| Formula | Space group | Case | Functional | Remark | Result |
|---|---|---|---|---|---|
| MgPd4Ag4 | I4/mmm | -1.5% biaxial strain in the (110) plane | mTASK | - | density of states within about 0.2 eV of the Fermi level 0.285 states/eV per atom |
| IrCu$_5$Al | R3m | - | PBEsol | doubtful | density of states within about 0.2 eV of the Fermi level 0.447 states/eV per atom |
| HfTaIr$_6$ | Fm$\bar{3}$m | - | WC | - | density of states within about 0.2 eV of the Fermi level 0.536 states/eV per atom |
| CaMg2Ir | Cmcm | - | HSE06 | - | density of states within about 0.2 eV of the Fermi level 0.339 states/eV per atom |
| WNb2S2Te4 | P3m1 | - | rev-vdW-DF2 | - | density of states within about 0.2 eV of the Fermi level 1.005 states/eV per atom |
| Co$_3$NiAl$_2$ | Cm | +0.8% equibiaxial strain in (100) | PBEsol | - | density of states within about 0.2 eV of the Fermi level 1.095 states/eV per atom; spin polarisation near the Fermi level -38.27 %; largest spin moment on one atom 1.091 μB; energy relative to the unstrained cell 0.274 meV/atom; mean in-plane stress, positive in tension 0.467 GPa |
| As$_2$Te$_5$ | C2/m | +2% biaxial strain in (100), no Poisson relaxation | HSE06+D3(BJ) | - | density of states within about 0.2 eV of the Fermi level 0.063 states/eV per atom |
| Co$_3$Ga | Cmcm | nonmagnetic calculation | HISS | - | density of states within about 0.2 eV of the Fermi level 0.385 states/eV per atom; energy relative to the ferromagnetic start 1553 meV per Co atom |
| NbCu$_2$ | P6/mmm | - | HSE06 | - | density of states within about 0.2 eV of the Fermi level 0.216 states/eV per atom; mean Fermi velocity 6.548 10⁵ m/s; shear modulus (Hill average) 89.25 GPa; Young's modulus (Hill average) 228.1 GPa; elastic constant C11 307.6 GPa; elastic constant C12 104.8 GPa |
| PdAgZnIn | F$\bar{4}$3m | - | optB86b-vdW | - | density of states within about 0.2 eV of the Fermi level 0.286 states/eV per atom; mean Fermi velocity 12.27 10⁵ m/s |
| ZrV2Se4 | Cm | - | LDA | - | density of states within about 0.2 eV of the Fermi level 0.609 states/eV per atom; largest spin moment on one atom 2.182 μB |
| Ta2Se3 | P21/m | +1.5% biaxial strain in the (001) plane | optB86b-vdW | - | density of states within about 0.2 eV of the Fermi level 0.439 states/eV per atom |
| RuRh4Ni5 | P3m1 | - | TM | - | density of states within about 0.2 eV of the Fermi level 1.573 states/eV per atom; spin polarisation near the Fermi level -36.11 %; largest spin moment on one atom 0.783 μB |
| AgCu$_4$NiSn$_2$ | Pmm2 | -3% uniaxial deformation along [010] | MS1 | - | density of states within about 0.2 eV of the Fermi level 0.333 states/eV per atom |
| Cs2VCl5Br | I4mm | - | MS-B86bl | doubtful: the average over energy may be far from the value at the Fermi level itself, and can even change the other way | density of states within about 0.2 eV of the Fermi level 0.578 states/eV per atom |
| Ni$_3$Mn$_3$Ga$_2$ | Pmmm | - | r2SCAN | not the ground state | density of states within about 0.2 eV of the Fermi level 0.408 states/eV per atom; spin polarisation near the Fermi level -17.46 %; largest spin moment on one atom 3.752 μB |